## Hg5S2Te3 (space group I-4m2), (100) surface, 8.9 Å film
rMS-RPBEl results
remark: doubtful: the cells may differ in a second way, such as a distortion that only some of them made, so their differences needn't come from the stated change
IP: 4.9 eV

## Hg₂SiTe₄(101) slab (space group I-42m), 5.6 Å film
PBEsol results
IP: 5.2 eV

## NbFeSr₂O₆(010) slab (space group P2₁/c), 5.6 Å film
r2SCAN+rVV10 results
remark: not the ground state
IP: 3.8 eV

## CuLa₃O₆(110) slab (space group P2/m), 6.3 Å film
PBEsol results
IP: 5.2 eV

## ordered AlP₀.₄As₀.₄Sb₀.₂(010) slab (space group Cm), 8.0 Å film
BEEF-vdW results
IP: 5.6 eV

## KScS2 (space group R-3m), (11-20) surface, 9.5 Å film
PBEsol results
IP: 4.5 eV

## Y₂MgTe₄(010) slab (space group C2/m), 6.4 Å film
LDA results
IP: 5.3 eV

## TcSrO₃(110) slab (space group C2/m), 10.4 Å film
r2SCAN+rVV10 results
IP: 3.8 eV

## ordered Ba₀.₅Ca₁.₅Ge(110) slab (space group Pmc2₁), 13.0 Å film
HSE06 results
IP: 2.6 eV

## KGeF₂Cl(010) slab (space group P2₁/m), 5.9 Å film
HSE06 results
IP: 6.7 eV

## AgBSe₂(110) slab (space group I-42d), 6.0 Å film
r2SCAN results
IP: 5.7 eV

## ZnKP, (11-20) thin film, about 10 Å thick (on the ordered crystal's own axes), with Cs for the outermost K
r2SCAN results
IP: 3.0 eV

## ordered MoSSe₀.₅Te₀.₅ (space group C2/m), 2D form, 1 layer
HSE06+D3 results
remark: doubtful
IP: 5.4 eV

## PtSn₄S₈Se₂ (space group Cm), 2D form, 1 layer
HSE06+D3(BJ) results
IP: 6.7 eV

## Cd₃O₂Cl₂(001) slab (space group P2₁/c), 8.9 Å film
HSE06 results
IP: 7.3 eV

## CuAsO₂ (space group P-1), 2D form, 1 layer
HSE06+D3(BJ) results
IP: 5.2 eV